{"compound": "RbSc2F7", "space_group": "Cmmm", "method": "r2SCAN", "lattice parameter along the a axis [Å]": 6.519, "b [Å]": 10.77, "lattice parameter c [Å]": 4.072, "calculated density [g cm⁻³]": 3.581, "⟨dNN⟩ [Å]": 2.140}
{"compound": "montroydite (HgO)", "space_group": "Pnma", "method": "HSE12", "calculated direct band gap [eV]": 3.459}